First-principles data

compound & space group & method & result \\
\hline
Sr$_{3}$In$_{2}$As$_{4}$ & Pnnm, orthorhombic & r²SCAN+rVV10 & ΔE$_{hull}$ 0.0 meV/atom; cohesive energy of the solid 3.66 eV per atom; calculated density 5.12 g/cm^3 \\
(H3O)2UF6 & C2/m & r²SCAN+rVV10 & mean atoms-in-molecules (AIM) charge on U 2.84 e; mean atoms-in-molecules (AIM) charge on O -1.27 e; mean atoms-in-molecules (AIM) charge on H 0.70 e; mean atoms-in-molecules (AIM) charge on F -0.74 e \\
BaSr$_{2}$CaAg & P4/mmm, tetragonal & DFT (r2SCAN) & elastic stiffness C11 33.1 GPa; elastic stiffness C12 9.7 GPa; elastic stiffness C13 8.7 GPa; elastic stiffness C33 33.3 GPa; elastic stiffness C44 9.0 GPa; elastic stiffness C66 7.6 GPa \\
NaAgMn$_{2}$Cl$_{6}$ & R3, rhombohedral & hybrid DFT (HSE06) & computed band gap 4.76 eV \\
Zr3Mn8In & P3m1 & DFT (r2SCAN) & Zr 4d partial density of states at the Fermi level per eV per Zr atom 0.79; Mn 3d partial density of states at the Fermi level per eV per Mn atom 0.50; In 5s partial density of states at the Fermi level per eV per In atom 0.018; In 5p partial density of states at the Fermi level per eV per In atom 0.26 \\
Sr$_{8}$CoMn$_{2}$N$_{8}$ & C2/m, monoclinic & DFT (r2SCAN) & net spin moment 0.05 μ_B/atom \\
TlPuVCl6 & P-31c & r²SCAN+U & V$_{zz}$(Tl) -3.89 ×10²¹ V/m²; asymmetry parameter η of the Tl EFG tensor 0.20; V$_{zz}$(V) -0.169 ×10²¹ V/m²; asymmetry parameter η of the V EFG tensor 0.68; V quadrupolar coupling constant C$_{Q}$ (absolute value) 0.213 MHz; highest NQR transition frequency for V 0.043 MHz \\
HfCrIn$_{5}$ & P4/mmm, tetragonal & DFT (r2SCAN) & formation energy from the elements -0.04 eV per atom \\